Calculated properties

With HSE06 on r²SCAN+rVV10 geometries, we obtain for w-Zn0.67Mg0.33O with 8.33% S on the anion sublattice (stress-free, Zn32Mg16O44S4 SQS supercell, one configuration) (remark: this method missed its lab check) a calculated VBM–CBM gap (counting any defect levels) of 3.1 eV.
With HSE06 on r²SCAN+rVV10 geometries, we obtain for non-polar orthorhombic (Pbcn) Hf0.5Zr0.5O2 with Se on 1.56% of the anion sites (stress-free, Hf16Zr16O63Se SQS supercell, one configuration) (remark: not checked against measurements) a calculated VBM–CBM gap (counting any defect levels) of 4.7 eV.
Calculations on (Sr, W) co-doped monoclinic HfO2 (P21/c) with 3.12% Sr and 3.12% W on the cation sites (stress-free, Hf30SrWO64 SQS supercell, one configuration) with LDA (remark: not checked against measurements) yield a calculated VBM–CBM gap (counting any defect levels) of 2.3 eV.
Calculations on a CuInP2S6-type AgGaP2S6 monolayer (optimized after seeding polar displacements) with r²SCAN+rVV10 (remark: not checked against measurements; it has no polar well) yield a calculated VBM–CBM gap of 1.7 eV.
Calculations on ZB Zn0.67Mg0.33O containing lanthanum dopants on 4.17% of cation sites and compensating cation vacancies at a site fraction of 2.08% (stress-free, Zn29Mg16La2O48 SQS supercell, one configuration) with HSE06 on r²SCAN+rVV10 geometries (remark: this method missed its lab check) yield a calculated VBM–CBM gap (counting any defect levels) of 3.3 eV.
With r²SCAN+rVV10, we obtain for Li and Ta co-doped wurtzite AlN (8.33% and 8.33% of cation sites, respectively) (stress-free, Al40Li4Ta4N48 SQS supercell, one configuration) (remark: the same calculation in HSE06 missed its lab check) a calculated VBM–CBM gap (counting any defect levels) of 1.1 eV.
With HSE06, we obtain for Hf0.5Zr0.5O2:Tb (6.25 cat%) in the monoclinic P21/c phase with compensating V_O on 1.56% of sites (stress-free, Hf15Zr15Tb2O63 SQS supercell, one configuration) (remark: not checked against measurements; 4f levels left out) a calculated VBM–CBM gap (counting any defect levels) of 5.4 eV.
With LDA, we obtain for (Y, W) co-doped monoclinic HfO2 (P21/c) with 12.5% Y and 6.25% W on the cation sites (stress-free, Hf26Y4W2O64 SQS supercell, one configuration) (remark: not checked against measurements) a calculated VBM–CBM gap (counting any defect levels) of 2.4 eV.
Calculations on GaN in the flat-layer P6_3/mmc-type hexagonal structure (planarity imposed), with Sr on 25% and Ti on 25% of cation sites (stress-free, Ga24Sr12Ti12N48 SQS supercell, one configuration) with HSE06 on r²SCAN+rVV10 geometries (remark: this method missed its lab check) yield a calculated VBM–CBM gap (counting any defect levels) of 1.9 eV.
With HSE06 on r²SCAN+rVV10 geometries, we obtain for Ca,Ta co-doped antipolar orthorhombic Pbca Hf0.5Zr0.5O2 with 6.25% Ca and 12.5% Ta on the cation sites (stress-free, Hf13Zr13Ta4Ca2O64 SQS supercell, one configuration) (remark: not checked against measurements) a calculated VBM–CBM gap (counting any defect levels) of 4.8 eV.
With HSE06, we obtain for Al- and Cl-doped o-ZrO2 (Pca2₁), Al on 3.12% of cation sites and Cl on 1.56% of anion sites (stress-free, Zr31AlO63Cl SQS supercell, one configuration) (remark: not checked against measurements) a calculated VBM–CBM gap (counting any defect levels) of 5.5 eV.
With rev-vdW-DF2 with spin-orbit coupling, we obtain for an antiparallel two-layer stack with ZrSe2 below, CdCl2 above and atomic planes ordered AbC BaC from the bottom up (stacking listed bottom to top, anions in uppercase, layers strained to a common in-plane lattice constant) (remark: not checked against measurements) a calculated VBM–CBM gap of 0.3 eV.
Calculations on antipolar orthorhombic (Pbca) ZrO2 with Si on 6.25% of the cation sites and Ce on 6.25% of the cation sites (stress-free, one quasi-random Zr28Si2Ce2O64 cell) with HSE06 on r²SCAN+rVV10 geometries (remark: not checked against measurements) yield a calculated VBM–CBM gap (counting any defect levels) of 3.8 eV.
With DD-PBE0 on r²SCAN+rVV10 geometries, we obtain for perovskite (BaTiO3)_8 containing 1 Ba-site La and 1 Ti-site Ga (single SQS, zero stress, space group R3m) (remark: not checked against measurements) a calculated VBM–CBM gap of 3.8 eV.
Calculations on rock salt AlN with Li on 4.17% of the cation sites and Ta on 4.17% of the cation sites (stress-free, one quasi-random Al44Li2Ta2N48 cell) with HSE06 on r²SCAN+rVV10 geometries (remark: this method missed its lab check) yield a calculated VBM–CBM gap (counting any defect levels) of 3.0 eV.
With optB86b-vdW, we obtain for bilayer GaSe-type Ga2SeTe, AbbA BccB stacking, top layer flipped relative to the bottom one so that Te faces Te, top layer Te-Ga-Ga-Se from the bottom (site order: bottom to top, uppercase = anion) (remark: not checked against measurements) a calculated VBM–CBM gap of 1.0 eV.
With HSE06 on r²SCAN+rVV10 geometries, we obtain for Hf0.5Zr0.5O2:Ho (Pca2₁, 12.5% cation-site substitution, 3.12% of O sites vacant for charge balance) (zero stress, one Hf14Zr14Ho4O62 SQS supercell, coherent switching, oxygen moving across the cation planes, Pbcm pathway) (remark: 4f levels left out) a calculated VBM–CBM gap (at the transition state) of 4.8 eV.
With HSE06 on r²SCAN+rVV10 geometries, we obtain for Ca5Zr4O13 in Cmc21 a calculated VBM–CBM gap of 5.7 eV.
With LDA, we obtain for zinc blende AlN co-doped with 16.7% Mg and 16.7% Ge on the cation sites (stress-free, Al32Mg8Ge8N48 SQS supercell, one configuration) (remark: the same calculation in HSE06 missed its lab check) a calculated VBM–CBM gap (counting any defect levels) of 2.6 eV.
With r²SCAN+rVV10, we obtain for P42/nmc Hf0.5Zr0.5O2 containing 3.12 cation% Sr, compensating O vacancies on 1.56% and further uncompensated O vacancies on 1.56% of the O sites (stress-free, Zr16Hf15SrO62 SQS supercell, one configuration) (remark: not checked against measurements; the tetragonal cell is distorted, and is tetragonal only on average) a calculated VBM–CBM gap (counting any defect levels) of 1.6 eV.
With PBEsol, we obtain for layered hexagonal phase of ZnO with yttrium on 12.5% of the cation sites and a compensating cation-vacancy concentration of 6.25% of those sites, constrained to stay flat (stress-free, Zn39Y6O48 SQS supercell, one configuration) (remark: the same calculation in HSE06 missed its lab check) a calculated VBM–CBM gap (counting any defect levels) of 1.1 eV.
Calculations on Hf0.5Zr0.5O2:Eu (12.5 cat%) in the monoclinic P21/c phase with compensating V_O on 3.12% of sites (stress-free, Hf14Zr14Eu4O62 SQS supercell, one configuration) with HSE06 (remark: not checked against measurements; 4f levels left out) yield a calculated VBM–CBM gap (counting any defect levels) of 5.3 eV.
With HSE06 on r²SCAN+rVV10 geometries, we obtain for Li and Hf co-doped wurtzite AlN (2.08% and 4.17% of cation sites, respectively) (unstressed, one Al45Hf2LiN48 SQS, +P to −P along the lowest unconstrained path located, 48 f.u. switched) a calculated VBM–CBM gap (at the transition state) of 4.5 eV.
Calculations on Al0.67Sc0.33N in the flat-layer P6_3/mmc-type hexagonal structure (planarity imposed), with Zn on 4.17% and Hf on 4.17% of cation sites (stress-free, Al28Sc16Hf2Zn2N48 SQS supercell, one configuration) with r²SCAN+rVV10 (remark: the same calculation in HSE06 missed its lab check) yield a calculated VBM–CBM gap (counting any defect levels) of 1.8 eV.